DFT-PBE gives WMn2Sn (Fm-3m) an E_form of 0.16 eV per atom.